* H interstitial in amorphous In-Zn-O (In:Zn = 1:3), In–H–In bridge in charge state -1, bonds of 2.00 and 2.09 Å, min. H···O separation 2.56 Å: DFT (r2SCAN) (remark: a learned potential made the glass; this method's wavenumbers just missed their lab check) maximum harmonic vibrational wavenumber of H 1228 cm-1, q_Bader(H) -0.51 e
* H_O defect, a single H in place of O, in a-InGaZnO4, Zn–H–Zn bridge in charge state -1, bonds of 1.62 and 1.70 Å, min. H···O separation 2.63 Å: DFT (r2SCAN) (remark: a learned potential made the glass; this method's wavenumbers just missed their lab check) maximum harmonic vibrational wavenumber of H 1758 cm-1, q_Bader(H) -0.44 e
* H_O in a-InZnO (In:Zn = 2:1), In–H–In bridge in charge state +1, bonds of 1.80 and 2.12 Å, min. H···O separation 2.48 Å: DFT (r2SCAN) (remark: a learned potential made the glass; this method's wavenumbers just missed their lab check) maximum harmonic vibrational wavenumber of H 1468 cm-1, q_Bader(H) -0.41 e
* an O vacancy holding one H in amorphous In-Ga-Zn oxide (In:Ga:Zn = 1:1:2), charge +1, with H bonded to Ga at 1.63 Å, Zn at 1.89 Å, and 2.64 Å from the nearest O: DFT (r2SCAN) (remark: a learned potential made the glass; this method's wavenumbers just missed their lab check) maximum harmonic vibrational wavenumber of H 1676 cm-1, q_Bader(H) -0.47 e